| compound | symmetry | system | functional | remark | result |
|---|---|---|---|---|---|
| α-cristobalite SiO2(101) with 4.9 single silanols per nm² | - | reaction O-Ta(NMe2)4* + N2H4 → O-Ta(NMe2)3(NHNH2)* + HNMe2 (co-reactant's ligand exchange; following O-H* + Ta(NMe2)5 → O-Ta(NMe2)4* + HNMe2; the grafted Ta is bonded to one O of the surface), 1.63 nm² cell | HSE06-D3(BJ)//r2SCAN+rVV10 | - | calculated HOMO–LUMO gap of the thin slab before reaction (including surface states) 4.72 eV; pre-reaction HOMO level of the slab relative to E$_{vac}$ -5.68 eV; lowest unoccupied energy level of the starting slab with respect to vacuum -0.96 eV; calculated energy gap of the reacted thin slab including surface states once any gaseous product has left 4.79 eV; top of the slab's occupied states referenced to vacuum after the step once any gaseous product has left -5.84 eV; post-reaction slab LUMO (vs. vacuum, any volatile product removed) -1.05 eV |
| gaseous SnMe3(NH2) | - | name: amidotrimethyltin | binary-encounter-Bethe (BEB) theory on G0W0 levels//ωB97X-D3(BJ) | not checked against measurements | total electron impact ionisation cross-section at 70 eV 16.9 Å²; total electron impact ionisation cross-section at 100 eV 16.2 Å²; total electron impact ionisation cross-section at 200 eV 12.5 Å²; total electron impact ionisation cross-section at 500 eV 7.15 Å²; total electron impact ionisation cross-section at 1000 eV 4.29 Å² |
| adsorbate-free Ir(111) surface | - | ordered monolayer of the carboxylic acid C3H6O2 (R-COOH → RCOO* + ½ H2, R = ethyl), molecules packed at 5.24 per nm², 1 to a cell | rev-vdW-DF2 | not checked against measurements; a thicker slab probably binds a little more strongly | reaction energy per molecule relative to the uncoated surface and gas-phase molecules (negative = favorable) -0.95 eV; SAM formation energy per area vs the unfunctionalized surface and gas-phase precursor (favorable when negative) -5.0 eV/nm² |
| Al(CH3)2 adsorbed on Al/Sc-terminated Al3Sc(111) precovered with 2.5 (MeCp) per nm² | - | 2.03 nm² of surface per periodic cell | r2SCAN+rVV10//rev-vdW-DF2 | the same calculation in rev-vdW-DF2 missed its lab check on clean surfaces; the surface itself rearranges; may include a further rebuilding of the surface; the clean surface's cell may differ in width | change in E$_{ads}$ with respect to the pristine surface (positive = less strongly bound) 0.45 eV |
| homogeneous gas reaction in which RuH$_2$(PF$_3$)$_3$ oxidatively adds CH$_3$CH$_2$I to afford RuH$_2$(C$_2$H$_5$)I(PF$_3$)$_3$ | - | - | r2SCAN-D4//ωB97X-D3(BJ) | the same calculation in ωB97M-V missed its lab check on activation energies; backside and radical paths weren't searched | activation enthalpy ΔH‡ at 298 K for the singlet pathway from isolated reactants 52.7 kJ mol⁻¹ |
| a-In-Ga-O (cation ratio In:Ga = 1:2) | - | O atom (bonded to 3 In; 3.58 Å from the defect) at an O vacancy (charge +2; the missing O was bonded to 2 In and 2 Ga; nearest metals Ga at 2.3 Å, In at 2.4 Å, Ga at 2.4 Å, In at 2.4 Å and Ga at 3.3 Å) | LAK on r2SCAN geometries | such values missed their lab check; a learned potential made the glass | ¹⁷O quadrupolar coupling constant C_Q 5.49 MHz |
| gaseous GeEt2Cl2 | - | name: dichlorodiethylgermane | G0W0@ωB97X-D3(BJ)//ωB97X-D3(BJ) | not checked against measurements | E$_B$ of occupied level 14 (numbered from the HOMO, degenerate levels grouped) 20.6 eV; E$_B$ of occupied level 15 (numbered from the HOMO, degenerate levels grouped) 21.1 eV; E$_B$ of occupied level 16 (numbered from the HOMO, degenerate levels grouped) 24.4 eV; E$_B$ of occupied level 17 (numbered from the HOMO, degenerate levels grouped) 24.4 eV; E$_B$ of occupied level 18 (numbered from the HOMO, degenerate levels grouped) 25.2 eV |
| a-In-Zn-O (cation ratio In:Zn = 1:3) | - | Zn atom (bonded to 4 O at 1.87 to 2.03 Å), quenched structure 7, no defects | HSE06 on r2SCAN geometries | such values missed their lab check; a learned potential made the glass | ⁶⁷Zn quadrupolar coupling constant C_Q -23.5 MHz |
| clean AlN(11-20) slab | - | reaction PH3(g) → PH2* + H* (dissociative adsorption; PH2 goes to the Al atom and H to the N atom) at two bonded surface atoms (bare Al and bare N), calculated in a cell of 1.07 square nanometers | r2SCAN+rVV10 | - | new P-Al bond length in the product 2.36 Å; new H-N bond length in the product 1.02 Å |
| WC | P-6m2 | Ar at a vacancy trap on the W sublattice, Ar with 6 C and 7 W neighbors | DFT-r2SCAN | not checked against measurements; the small cell strains the interstitial, raising its energy | interstitial Ar–vacancy binding energy without zero-point correction (positive = attractive) 9.01 eV; ZPE-corrected binding energy of interstitial argon to the vacancy (positive for attraction) 9.03 eV |
| bare aluminum (111) substrate | - | gain peak (mostly the symmetric C-H stretch of CH3 bonded to N; the lower in wavenumber of 2 such) in the infrared difference spectrum (after less before, reacting groups only, field normal to the surface, 20 cm-1 line width) of the step Hf(NMe2)4 → Hf(NMe2)3* + NMe2*, cell covering 1.1 square nanometres | r2SCAN+rVV10 | not checked against measurements; the product may have lower forms | ΔI$_{IR}$ gained per cell (equal-height single line) 49 km/mol |
| bare hexagonal La$_2$O$_3$(0001) surface | - | O atom (bonded to H and C, and to 2 La of the surface) of intact adsorbed HCOOH, coverage 0.83 × 10¹⁴ cm⁻² | PBEsol ΔSCF on r2SCAN+rVV10 geometries | not checked against measurements; at best metastable, as a reacted form is lower; a bond of the surface opens; a little less sure, as it converged slowly | binding-energy shift ΔE$_b$ of the O 1s photoemission peak, taking O attached to both H and C in gas-phase HCOOH as zero -3.73 eV |